| Formula | Symmetry | System | Theory | Remark | Result | observed |
|---|---|---|---|---|---|---|
| α-YSF (100) | - | d<sub>slab</sub> = 3.7 Å | SG4 | - | ionisation energy 6.3 eV | - |
| Ti2SiMoC4 | P3m1 | - | r2SCAN | - | a-axis length 3.229 Å; c 21.82 Å | - |
| orthorhombic ordered Zr<sub>0.75</sub>Ti<sub>0.25</sub>N | Cmmm | neutral missing N atom (next to 2 Ti and 4 Zr), simulation box of 32 atoms | HSE06 | - | average DOS within approximately ±0.4 eV of the Fermi level 0.298 states/eV per atom | - |
| monoclinic ordered Sr<sub>0.2</sub>Ca<sub>0.8</sub>O (010) | C2/m | d<sub>slab</sub> = 6.8 Å | LDA | doubtful: it includes the strain energy of another functional's geometry | surface energy σ 1.7 J m-2 | - |
| Fe2NiW | P4/mmm | - | WC | - | average DOS within approximately ±0.4 eV of the Fermi level 0.863 states/eV per atom; spin polarisation of the electronic states near the Fermi level -21.64 %; highest spin magnetic moment among all atomic sites 0.957 Bohr magnetons | - |
| Mg3Pb3P2TeO14 | P321 | - | SCAN | - | calculated largest spacing between adjacent energy levels near the Fermi level 3.752 eV; calculated HOMO-LUMO gap 3.752 eV | band gap 4.96 eV (trigonal) |
| trigonal In<sub>2</sub>Ga<sub>4</sub>P<sub>5</sub>As | P3m1 | substitutional Cd impurity at the Ga site (site 2 of 4), site fraction 1/16 | optB88-vdW | doubtful | total magnetization of the cell 0.000 Bohr magnetons; highest spin magnetic moment among all atomic sites 0.000 Bohr magnetons | - |
| orthorhombic Y<sub>3</sub>AlC<sub>3</sub> | Pmma | substitutional Ga impurity at the Al site, site fraction 1/4 | MACE-MPA-0 (machine-learned potential) | - | substitution energy E<sub>sub</sub> -0.1 eV | - |